DFT results

compound & space group & functional & result & experimental value \\
\hline
monoclinic LiCo$_2$P$_3$O$_{10}$ & P2$_1$/m & r²SCAN+U & energy of formation -2.27 eV per atom & - \\
monoclinic europium(II) orthosilicate (Eu$_2$SiO$_4$) & C2/m & r²SCAN+U, with Eu²⁺ and U = 5 eV & band gap with the 4f electrons by r2SCAN+U 2.19 eV & - \\
tetragonal P$_2$SeS$_2$ & P4$_3$2$_1$2 & r2SCAN & theoretical band gap 2.16 eV & - \\
rhombohedral Li$_2$BeOF$_2$ & R3m & PBE0 & volume 7.6 Å³ per atom & - \\
Zr3Fe3BeGe2 & P-62m & PBE & net moment 0.00 μB per atom & - \\
Ni2Al2O5 & C2/m & r²SCAN+U & theoretical band gap 3.78 eV & - \\
orthorhombic PbCu$_3$O$_4$ & Imma & r2SCAN & density 7.84 g/cm³; energy above competing phases 32 meV/atom; cohesive energy 4.07 eV/atom & - \\
TaSiB & Cmcm & r2SCAN & theoretical band gap 0.00 eV & - \\
Li4SiO4 & P-421c & r2SCAN & density 2.41 g/cm³; energy above competing phases 58 meV/atom; cohesive energy 4.98 eV/atom & Li4SiO4 (P21/m): density 2.389 g/cm³ (ceramic, biphasic sample with nominal 80 mol% Li2TiO3, XRD Rietveld refinement) \\
orthorhombic ordered CrSI$_{0.5}$Br$_{0.5}$ & Pmm2 & r²SCAN+rVV10 & volume 23.9 Å³ per atom & - \\
cubic VMnNi$_6$ & Fm-3m & r²SCAN+rVV10 & largest atomic moment 3.61 μB; magnetisation 0.66 T; size of the spin polarisation at Fermi level 13 %; lead of parallel spins over the best other order 36 meV per magnetic atom & - \\
hexagonal BaPdTe & P6$_3$/mmc & PBE & theoretical band gap 0.00 eV & - \\
Mg3TeO6 & R3 & r2SCAN & shear modulus 88 GPa; Young's modulus 220 GPa & - \\
BeAs2 & I41/amd & r2SCAN & density 4.67 g/cm³; states at Fermi level 0.01 per eV per atom & - \\
rhombohedral Na$_2$Au$_3$TlAs$_2$ & R-3m & r2SCAN & energy of formation -0.34 eV per atom & - \\
hexagonal CsScCl$_3$ & P6$_3$/mmc & HSEsol & theoretical band gap 1.05 eV & - \\
La4Te3I & C2/m & r2SCAN & theoretical band gap 0.00 eV & - \\
tetragonal CeBiNSe$_2$ & P4/nmm & HSE06 & theoretical band gap 0.99 eV & - \\
triclinic KFeSi$_2$O$_6$ & P1 & r²SCAN+U & volume 16.2 Å³ per atom & - \\
Tl2ZrSe3 & P21/m & r²SCAN+rVV10 & energy of formation -1.05 eV per atom & - \\
low-cristobalite aluminium orthophosphate & C222$_1$ & r²SCAN+U & net moment 0.00 μB per atom & - \\
monoclinic CoS$_2$O$_7$ & C2 & r²SCAN+U & density 2.95 g/cm³; energy above competing phases 23 meV/atom & - \\
RaO & Fm-3m & r²SCAN+rVV10 & volume 23.1 Å³ per atom & - \\
Tl2MnF6 & P42/mmc & r²SCAN+U & density 6.13 g/cm³ & - \\